First-principles data

When the vacancy–Nb complex (Vac_{Hf}–Nb_{Hf}) in baddeleyite-type hafnium dioxide is calculated with HSE (remark: Nb_Hf–v_Hf can rearrange into a lower defect; v_Hf(-4) may not be converged), the pairing energy (energy cost of separating the pair) for Fermi energy at mid-gap is 1.41 eV.
We ran HSE on the Sr–Ga complex (Sr_{Zr}–Ga_{Zr}) in monoclinic zirconium oxide (space group #14) and found that its pairing energy (energy cost of separating the pair) for Ga_{Zr}′ + Sr_{Zr}′′ → (Ga_{Zr}-Sr_{Zr})′′′ is 0.13 eV.